wurtzite GaN with 8.33% Lu on the cation sublattice, -1% biaxially strained (0001) film, disorder represented by a single Ga₄₄Lu₄N₄₈ SQS, concerted polarization flip through the flat-layered hexagonal structure by r2SCAN+rVV10 => volume per cation site (at the transition state) 22.98 Å³, c/a ratio (at the transition state) 1.637, calculated band gap (at the transition state) 2.43 eV
amorphous SiO2 with 4.1 OH per nm², Si atom (in C3H9O3Si; bonded to 3 O, and to O of the surface) of the adsorbed product of the step O-H* + SiPh(OMe)3 → O-Si(OMe)3* + C6H6, coverage 0.69 per nm² by r2SCAN ΔSCF on r2SCAN+rVV10 geometries (remark: its lab check passed, but had no case like this; one small patch, and a learned potential made the glass; the surface is metastable, as it has a lower form; the product may have lower forms) => core-level Si 2p3/2 binding energy (from the vacuum level of the adsorbate-free surface, calibrated to one measured line) 108.26 eV, core-level Si 2p3/2 binding-energy shift (relative to the substrate's own line) -0.60 eV, initial-state part of the Si 2p3/2 shift (relative to the substrate's own line) -0.79 eV, final-state (screening) part of the Si 2p3/2 shift (relative to the substrate's own line) 0.19 eV